a LuPO4(001) slab [I41/a] (13.7 Å thin film) was studied in hybrid DFT (HSE06), where its conduction band minimum below the vacuum level equals 1.7 eV. NbOBrI2 [C2] was studied in DD-r²SCANH, where its calculated largest gap near E_F equals 2.243 eV and its calculated ε(lowest unoccupied) − ε(highest occupied) equals 2.243 eV.